amorphous phase of InGaZnO$_4$ (270 K/ps quench), O atom (bonded to 2 In, 1 Ga and 1 Zn at 1.92 to 2.37 Å), defect-free, melt-quenched sample 8 by r2SCAN (remark: such values missed their lab check; a learned potential made the glass; the sign means little, as η is near 1) → ¹⁷O quadrupole coupling C_Q (eQV_zz/h) -2.40 MHz, EFG tensor asymmetry 0.94